First-principles data

Within r²SCAN50, Zn2Si2AsP3 (C2) (remark: doubtful: it includes the strain energy of another functional's geometry) is found to have a ΔE_mix vs. I4̄2d ZnSiP₂ and I4̄2d ZnSiAs₂ of 3.882 meV atom⁻¹.